DFT results

CCSD(T)//ωB97X-D3(BJ) run on gaseous Cr(CO)3, name: tricarbonylchromium (remark: not checked against measurements; a ground state's spin is unsure) finished: vertical first electron affinity = 1.14 eV, adiabatic EA = 1.33 eV, vertical electron detachment energy of the anion = 1.37 eV
CCSD(T)//ωB97X-D3(BJ) run on gaseous SeI, name: selenium monoiodide (remark: not checked against measurements; probably a little low, as the bonds to iodine come out too short) finished: vertical first electron affinity = 2.35 eV, vertical electron detachment energy of the anion = 2.47 eV